3R-molybdenum diselenide, two-dimensional crystal, 1L | rev-vdW-DF2 | valence band maximum below the vacuum level: 5.54 eV
(100) K4OI2 surface (space group I4/mmm, no. 139), 13.4 Å thick layer | DFT (PBE) | valence band maximum below the vacuum level: 2.89 eV
(11-20) ordered Cd0.5Zn0.5Se surface (space group P3m1, no. 156), 10.5 Å thick layer | DFT (PBE) | valence band maximum below the vacuum level: 5.73 eV
(010) ordered Si0.5Sn0.5 surface (space group Cm, no. 8), 6.3 Å layer with hydrogen surface passivation | AM05 | valence band maximum below the vacuum level: 4.54 eV
(110) SiCO4 surface (space group C222_1, no. 20), 4.5 Å thick layer | PBE+D3 | valence band maximum below the vacuum level: 8.56 eV
(100) ScYO3 surface (space group C2/m, no. 12), 11.6 Å thick layer | DFT (PBEsol) | valence band maximum below the vacuum level: 5.98 eV
(11-20) Be2YN2Br surface (space group P-6m2, no. 187), 6.3 Å thick layer | DFT (PBE) (remark: doubtful: the cells may differ in a second way, such as a distortion that only some of them made, so their differences needn't come from the stated change) | valence band maximum below the vacuum level: 3.64 eV
ordered In0.5Ga0.5N, (11-20)-cut slab, approximately 8 Å thick, indexed in the ordered unit cell, with Sc on the outermost In sites | rSCAN | valence band maximum below the vacuum level: 4.56 eV
(100) NaLaCd4P4 surface (space group P2/m, no. 10), 14.0 Å thick layer | DFT (PBEsol) | valence band maximum below the vacuum level: 4.33 eV
germanium monosulfide (GeS), Pb at the Ge position in a sheet, 1 in every 16 substituted | PBEsol+D3 (remark: doubtful) | valence band maximum below the vacuum level: 5.14 eV
(100) In3PAsSb surface (space group Imm2, no. 44), 10.9 Å thick layer | DFT (PBE) | valence band maximum below the vacuum level: 4.64 eV
(100) Zn6SeTe5 surface (space group C2, no. 5), 6.4 Å thick layer | DFT (r2SCAN) | valence band maximum below the vacuum level: 5.54 eV
(010) β-gallium(III) selenide surface, 11.7 Å thick layer | PBE0@PBE | valence band maximum below the vacuum level: 6.33 eV
(100) Cd2ZnTe3 surface (space group I-4m2, no. 119), 9.1 Å thick layer | DFT (PBE) | valence band maximum below the vacuum level: 5.25 eV
titanium disulfide (TiS2) (space group I-42d, no. 122), (110) slab, 9.5 Å thick layer | DFT (PBEsol) | valence band maximum below the vacuum level: 6.47 eV
germania (GeO2) (space group Pa-3, no. 205), (001) slab, 7.1 Å thick layer | DFT (PBE) | valence band maximum below the vacuum level: 7.92 eV